compound, space group, case, method, remark, result
Bi4As2S3, P-3m1, interstitial Be, a hydrogen-like model (on r2SCAN+rVV10's band mass), a hydrogen-like estimate, "defect's donor level, below the conduction-band bottom 0.00 eV; defect's deepest level, from the nearer band edge 0.00 eV"
monoclinic Bi1 S6 Sc3, C2/c, -, HSE06 hybrid DFT, -, calculated least direct gap 2.71 eV; calculated band gap with spin-orbit coupling 2.46 eV
Mo3MnB4, Pm, (102) surface, r2SCAN meta-GGA, -, surface energy 2.84 J/m2
tolovkite (IrSbS), P213, -, r2SCAN+rVV10, -, net moment 0.00 μB/atom
tetragonal ordered Mg₀.₂₅Hg₀.₂₅Zn₀.₅S, I4̄2m, -, r2SCAN+rVV10, -, density 4.67 g/cm³; energy above competing phases 41 meV/atom; cohesive energy 3.21 eV/atom
YZn2FeTi2(PO4)6, R3, -, r2SCAN+U, -, bulk modulus 119 GPa
hexagonal Ga1 Hf4 N2, P6₃/mmc, -, r2SCAN meta-GGA, -, density 12.46 g/cm³; energy above competing phases 70 meV/atom; cohesive energy 6.69 eV/atom; states at Fermi level 0.47 per eV per atom
G-La₂Si₂O₇, P2₁/c, neutral V_O, r2SCAN meta-GGA, -, change of the net moment by a vacancy 0.00 μB